Calculated properties

gas-phase reaction Al(N(CH3)2)(CH3)2 → Al(CH3)2 + N(CH3)2 / a collision-limit estimate on PBE0-D3(BJ) with Lindemann falloff (remark: not checked against measurements) / log10(k_max / s⁻¹) at 300 °C in 100 Pa N₂, with k_max an upper bound on the rate constant: -14.7